* Cu3BiTe4 [No. 12]: hybrid DFT (HSE06) DOS near E_F (about ±0.2 eV) 0.309 states/eV per atom
* ZnAu3 [No. 221]: DFT (r2SCAN) frequency of the lowest Γ-point optical mode (negative values denote imaginary frequencies) 60.12 cm-1
* NbRh2Zn [P4/mmm]: DFT-PBEsol elastic-constant Debye temperature T_D 351.8 K
* RbKAgP [No. 11]: DFT (r2SCAN) V/N 29.7 Å3/atom
* MoO2 [No. 225]: DFT-PBEsol magnetic moment 0.67 Bohr magnetons per atom
* ScZr4 [No. 87]: PET-OMAD-S (machine-learned potential) V/N 22.3 Å3/atom
* CdZnSi2Sb4 [No. 82]: DFT (r2SCAN) reciprocal of the direction-averaged inverse hole effective mass 0.111 mₑ
* ZrMo2O8 [No. 12], [100]–[010] shear strain: +2.25%: r2SCAN+D3(BJ) (remark: without LO-TO splitting) highest optical phonon frequency at Γ 998 cm-1
* CuSbS [No. 31]: hybrid DFT (HSE06) DOS near E_F (about ±0.2 eV) 0.308 states/eV per atom
* Cd2Zn3S3Se2 [R3m]: DFT (r2SCAN) theoretical direct gap E_g,dir 1.182 eV
* NbNi2 [No. 191], in the MoNi2 lattice: DFT-PBEsol DOS near E_F (about ±0.2 eV) 1.214 states/eV per atom, mean Fermi velocity ⟨v_F⟩ 3.497 10⁵ m/s, maximum spin magnetic moment on a single atom 0.000 μ_B
* AuPdAgIn [No. 47]: DFT (r2SCAN) V/N 17.4 Å3/atom
* K2HfRuO6 [Fm-3m]: TM spin polarisation in the vicinity of the Fermi level 45.42 %, maximum spin magnetic moment on a single atom 0.783 μ_B
* KBe4Sb3 [No. 123]: MS0 formation energy per atom 0.07 eV/atom
* CsScSeTe [R3m]: DFT (r2SCAN) frequency of the lowest Γ-point optical mode (negative values denote imaginary frequencies) 54.53 cm-1, average κ_L at 300 K 2.036 W m-1 K-1, phonon thermal conductivity κ_ph in the plane normal to c at 300 K 2.347 W m-1 K-1, lattice thermal conductivity in the c direction at 300 K 1.413 W m-1 K-1, average lattice thermal conductivity of the isotopically pure crystal at 300 K 2.048 W m-1 K-1
* MgCdSe2 [No. 160]: DFT-PBEsol formation energy per atom -0.89 eV/atom
* Cs2AsF5 [No. 107]: rSCAN formation energy per atom -2.66 eV/atom
* GaSnO2 [No. 166]: SOGGA DOS near E_F (about ±0.2 eV) 0.104 states/eV per atom
* SrMgTi2O6 [No. 225]: DFT (r2SCAN) V/N 11.5 Å3/atom
* LaPt2ZnSi2 [No. 164]: DFT-PBEsol formation energy per atom -0.86 eV/atom
* Ca3PtO4 [No. 139]: MACE-MPA-0 (machine-learned potential) V/N 14.4 Å3/atom
* La6MnZnN2 [No. 139]: PBEsol+SOC DOS near E_F (about ±0.2 eV) 0.958 states/eV per atom, maximum spin magnetic moment on a single atom 3.516 μ_B, maximum absolute site-resolved orbital moment m_orb 0.012 μ_B
* Ti4Ir3PtGe4 [No. 215]: DFT (r2SCAN) formation energy per atom -0.81 eV/atom
* Ta3AgAu [No. 107]: DFT (r2SCAN) DOS near E_F (about ±0.4 eV) 0.563 states/eV per atom, highest zone-center phonon frequency of the computed cell 183.2 cm-1, enthalpy of mixing ΔH_mix from the I4/mmm end members Ta3Au2 and Ta3Ag2 -6.074 meV/atom